DFT results

crystal	system	functional	remark	result
Si0.75Ge0.25(001) channel strained to Si with HfO2/SiO2 as gate dielectric	Si atom (bonded to 1 H at 1.49 Å, 1 O at 1.68 Å, 1 Si at 2.34 Å and 1 Ge at 2.42 Å; bonded to the added H; 0.3 Å into the Si0.75Ge0.25 from the Si0.75Ge0.25/SiO2 interface at the channel's upper face) at an O vacancy with added H and OH (charge 0; 0.2 Å into the amorphous SiO2 from the Si0.75Ge0.25/SiO2 interface at the channel's upper face) in a stack	HSE	one small model of the interface; the alloy is an ordered stand-in	intrinsic-atomic-orbital (IAO) charge of Si (ground state) 0.76 e
tetragonal rutile stannic oxide	Hg_Sn defect, charge -1, spin 1/2, about C2h symmetry, nucleus: O with 2 Sn at 2.03 Å and 1 Hg at 2.18 Å, 2.18 Å from the atom with the most spin, mean of 2 alike	HSE	-	principal ¹⁷O hyperfine value (smallest in size) -25.2 MHz; principal ¹⁷O hyperfine value (middle in size) -25.9 MHz; principal ¹⁷O hyperfine value (largest in size) -112 MHz; core-polarization part of the isotropic ¹⁷O hyperfine coupling 24.4 MHz
β-Ga2O3 (space group C2/m) doped with 6.3×10²⁰ cm⁻³ S substituting for 1.11% of the O	periodic charge-neutral dopants, site bordering 3 Ga (1 fourfold-coordinated), lattice of the undoped crystal from r2SCAN, no spin-orbit coupling	r²SCAN	not checked against measurements	shift on doping of the lowest level into which the valence band edge splits -0.031 eV; spectral weight of the lowest level into which the valence band edge splits 73 %; shift on doping of the second-lowest level into which the valence band edge splits 0.405 eV; spectral weight of the second-lowest level into which the valence band edge splits 14 %
α-cristobalite SiO2(101) slab with 4.9 Si–H units per nm²	one impact of a neutral 25 eV Ar atom, 0° off-normal, 0 K slab, initial line of flight 0.66 Å from H (0.8 Å above z = 0) and 1.16 Å from Si (0.5 Å below), depth z positive into the slab from the outermost host atom	r2SCAN molecular dynamics	the total energy wasn't well conserved; one trajectory, not a mean	kinetic energy of the slab (at 218.8 fs) 6.82 eV; kinetic energy of the slab (at 542.8 fs) 4.06 eV